## PRbSe₃Te (C2/m)
r2SCAN+rVV10 results
wavelength of the dip in reflectivity: 620 nm
reflectivity at the dip wavelength: 23 %

## Nb₂Ta (Cmmm)
r2SCAN results
ε2 at 3 eV excluding the intraband (Drude) term: 19
ε2 at 5 eV excluding the intraband (Drude) term: 23

## GaScSe₅Sr₂ (Cmc2₁)
r2SCAN+rVV10 results
average Bader volume per Sr atom: 19.1 Å^3
average Bader volume per Sc atom: 10.9 Å^3
average Bader volume per Ga atom: 14.0 Å^3
average Bader volume per Se atom: 33.4 Å^3

## Ir₄MgSi₆ (I-42m)
r2SCAN results
N(EF): 0.11 per eV per atom